Simulation summary

crystal & symmetry & theory & theoretical direct QP gap (G₀W₀+SOC) [eV] & theoretical G₀W₀+SOC gap difference E$_g$(direct) − E$_g$(fundamental) [eV] \\
\hline
Bi5As11O23 & P1 & G₀W₀@r2SCAN (with r2SCAN's spin-orbit coupling added) & 3.42 & 0.05 \\
HfSnO4 & P21212 & G₀W₀@r2SCAN (with r2SCAN's spin-orbit coupling added) & 5.34 & 0.03 \\